Simulation summary

| compound | symmetry | method | result | observed |
|---|---|---|---|---|
| Si11As4 | P-4m2 | r²SCAN | mass density 3.21 g/cm^3; cohesive energy Ec 4.21 eV atom⁻¹ | - |
| Ag2MgF8 | No. 14 | r²SCAN | mass density 4.45 g/cm^3; energy relative to competing phases -3 meV atom⁻¹; cohesive energy Ec 3.21 eV atom⁻¹ | - |
| grumiplucite (Bi2HgS4) | C2/m | r2SCAN+D4 | mass density 6.93 g/cm^3; energy relative to competing phases -13 meV atom⁻¹ | density 7 g/cm³ (grumiplucite, calculated from X-ray cell) |
| CuGa4 | No. 139 | vdW-DF-cx | mass density 6.75 g/cm^3; energy relative to competing phases 29 meV atom⁻¹; electronic DOS g(EF) 0.33 per eV per atom | - |
| BiV2SbO8 | No. 5 | r²SCAN | mass density 4.83 g/cm^3; energy relative to competing phases 37 meV atom⁻¹; cohesive energy Ec 5.14 eV atom⁻¹ | - |
| CaCdS2 | No. 166 | r2SCAN+rVV10 | mass density 4.21 g/cm^3; energy relative to competing phases 40 meV atom⁻¹; cohesive energy Ec 4.02 eV atom⁻¹ | - |
| LuBeCrO4 | No. 62 | r²SCAN | mass density 6.75 g/cm^3; energy relative to competing phases 16 meV atom⁻¹; cohesive energy Ec 6.39 eV atom⁻¹ | - |
| HfSnO4 | Pmmm | r²SCAN | mass density 8.10 g/cm^3; energy relative to competing phases 25 meV atom⁻¹; cohesive energy Ec 6.31 eV atom⁻¹ | - |
| Ti6W3Hg | No. 160 | r2SCAN+rVV10 | mass density 10.59 g/cm^3; energy relative to competing phases 139 meV atom⁻¹; cohesive energy Ec 5.50 eV atom⁻¹; electronic DOS g(EF) 0.77 per eV per atom | - |
| Sc3IrC4 | No. 71 | r²SCAN | mass density 6.69 g/cm^3; energy relative to competing phases -20 meV atom⁻¹; cohesive energy Ec 6.82 eV atom⁻¹; electronic DOS g(EF) 0.28 per eV per atom | - |
| CuNOF6 | No. 5 | r2SCAN+U+rVV10 | mass density 2.84 g/cm^3; energy relative to competing phases 172 meV atom⁻¹ | - |
| YMgNi2 | No. 225 | r²SCAN | mass density 5.76 g/cm^3; energy relative to competing phases 120 meV atom⁻¹; cohesive energy Ec 3.97 eV atom⁻¹; electronic DOS g(EF) 0.69 per eV per atom | - |
| Zn3Ta2Se3 | No. 26 | r²SCAN | mass density 7.73 g/cm^3; energy relative to competing phases 155 meV atom⁻¹; cohesive energy Ec 3.97 eV atom⁻¹; electronic DOS g(EF) 0.27 per eV per atom | - |
| Pt2SnS6 | No. 162 | r2SCAN+rVV10 | mass density 6.15 g/cm^3; energy relative to competing phases -5 meV atom⁻¹; cohesive energy Ec 4.29 eV atom⁻¹ | - |
| ordered NbSe0.2S0.8 | No. 187 | PBEsol | mass density 7.16 g/cm^3; energy relative to competing phases 62 meV atom⁻¹; electronic DOS g(EF) 0.67 per eV per atom | - |
| TiNb4O5 | No. 123 | r²SCAN | mass density 6.78 g/cm^3; energy relative to competing phases 16 meV atom⁻¹; cohesive energy Ec 6.79 eV atom⁻¹; electronic DOS g(EF) 0.31 per eV per atom | - |